First-principles data

* amorphous 1:1:4 indium-gallium-zinc oxide, Zn atom (bonded to 4 O; 3.91 Å from the defect) at interstitial H (charge +1; as a hydroxyl; nearest metals Zn at 2.5 Å, In at 2.6 Å, Ga at 2.7 Å, In at 2.8 Å and Zn at 2.9 Å): r2SCAN (remark: not checked against measurements; a learned potential made the glass; without the cell's charged background, about 0.2 eV higher per unit of positive charge; with the core hole its sign may differ) initial-state Zn 1s binding-energy shift (relative to its element's mean in the defect-free film) -0.56 eV, initial-state Zn 1s binding-energy shift (relative to the same atom without the defect) -0.23 eV
* low-density a-InGaZnO₄ (ρ = 5.24 g/cm³), Zn atom (bonded to 4 O; 2.54 Å from the defect) at interstitial H (charge -1; as a hydroxyl; nearest metals Zn at 2.4 Å, Zn at 2.5 Å, Zn at 2.6 Å, In at 3.1 Å and Ga at 3.3 Å): r2SCAN (remark: not checked against measurements; a learned potential made the glass; metals trap two of the electrons, and in HSE06 such forms are almost never as stable as charge +1; includes a lasting rearrangement of the glass; without the cell's charged background, about 0.2 eV higher per unit of positive charge; with the core hole its sign may differ) initial-state Zn 1s binding-energy shift (relative to its element's mean in the defect-free film) -0.53 eV, initial-state Zn 1s binding-energy shift (relative to the same atom without the defect) -0.03 eV
* amorphous In-Ga-Zn oxide (In:Ga:Zn = 1:2:1), Zn atom (bonded to 5 O; 3.94 Å from the defect) at interstitial H (charge -1; as a hydroxyl; nearest metals Zn at 2.4 Å, Ga at 2.5 Å, Zn at 2.6 Å, Ga at 2.7 Å and Zn at 2.7 Å): r2SCAN (remark: not checked against measurements; a learned potential made the glass; it may ionize in a larger cell; metals trap two of the electrons, and in HSE06 such forms are almost never as stable as charge +1; without the cell's charged background, about 0.2 eV higher per unit of positive charge; with the core hole its sign may differ) initial-state Zn 1s binding-energy shift (relative to its element's mean in the defect-free film) -0.34 eV, initial-state Zn 1s binding-energy shift (relative to the same atom without the defect) 0.01 eV
* amorphous 1:1:2 indium-gallium-zinc oxide, Zn atom (neighbours O at 1.93, 1.94, 1.94 and 2.33 Å; nearest metal Ga at 2.82 Å; 2.37 Å from the defect) at an O vacancy (charge +2; the missing O was bonded to 2 Ga and 1 Zn; nearest metals Ga at 2.1 Å, Zn at 2.4 Å, Zn at 3.1 Å, Ga at 3.2 Å and Zn at 3.5 Å): r2SCAN (remark: not checked against measurements; a learned potential made the glass; without the cell's charged background, about 0.2 eV higher per unit of positive charge; with the core hole its sign may differ) initial-state Zn 1s binding-energy shift (relative to its element's mean in the defect-free film) 0.68 eV, initial-state Zn 1s binding-energy shift (relative to the same atom without the defect) 0.76 eV
* amorphous Ga-Zn oxide (Ga:Zn = 1:1), Zn atom (bonded to 4 O and 1 H; to 4 O without the defect; 1.91 Å from the defect) at an O vacancy holding one H (charge -1; as H on metal; the missing O was bonded to 2 Ga and 1 Zn; nearest metals Ga at 1.9 Å, Zn at 1.9 Å, Ga at 2.4 Å, Zn at 3.2 Å and Ga at 3.3 Å): r2SCAN (remark: not checked against measurements; a learned potential made the glass; metals trap two of the electrons, and in HSE06 such forms are almost never as stable as charge +1; without the cell's charged background, about 0.2 eV higher per unit of positive charge; with the core hole its sign may differ) initial-state Zn 1s binding-energy shift (relative to its element's mean in the defect-free film) 0.31 eV, initial-state Zn 1s binding-energy shift (relative to the same atom without the defect) 0.23 eV
* amorphous 4:2:3 indium-gallium-zinc oxide, Zn atom (bonded to 4 O; 3.10 Å from the defect) at an O vacancy holding one H (charge -1; as H on metal; the missing O was bonded to 1 In, 1 Ga and 2 Zn; nearest metals Zn at 1.6 Å, In at 2.0 Å, In at 2.2 Å, Zn at 2.3 Å and Ga at 3.0 Å): r2SCAN (remark: not checked against measurements; a learned potential made the glass; it may ionize in a larger cell; metals trap two of the electrons, and in HSE06 such forms are almost never as stable as charge +1; without the cell's charged background, about 0.2 eV higher per unit of positive charge; with the core hole its sign may differ) initial-state Zn 1s binding-energy shift (relative to its element's mean in the defect-free film) -0.15 eV, initial-state Zn 1s binding-energy shift (relative to the same atom without the defect) -0.22 eV
* amorphous In-Ga-Zn oxide (In:Ga:Zn = 5:1:6), Zn atom (bonded to 5 O; 3.35 Å from the defect) at interstitial H (charge -1; as H on metal; nearest metals In at 1.9 Å, Zn at 1.9 Å, Zn at 3.0 Å, In at 3.1 Å and In at 3.3 Å): r2SCAN (remark: not checked against measurements; a learned potential made the glass; usually not the lowest form at this charge; without the cell's charged background, about 0.2 eV higher per unit of positive charge; with the core hole its sign may differ) initial-state Zn 1s binding-energy shift (relative to its element's mean in the defect-free film) -0.29 eV, initial-state Zn 1s binding-energy shift (relative to the same atom without the defect) -0.01 eV
* amorphous In-Ga-Zn oxide (In:Ga:Zn = 3:1:2), Zn atom (bonded to 5 O; 2.81 Å from the defect) at interstitial H (charge -1; as a hydroxyl; nearest metals In at 2.6 Å, In at 2.6 Å, Ga at 2.7 Å, Zn at 2.8 Å and In at 3.1 Å): r2SCAN (remark: not checked against measurements; a learned potential made the glass; it may ionize in a larger cell; metals trap two of the electrons, and in HSE06 such forms are almost never as stable as charge +1; without the cell's charged background, about 0.2 eV higher per unit of positive charge; with the core hole its sign may differ) initial-state Zn 1s binding-energy shift (relative to its element's mean in the defect-free film) 0.11 eV, initial-state Zn 1s binding-energy shift (relative to the same atom without the defect) 0.33 eV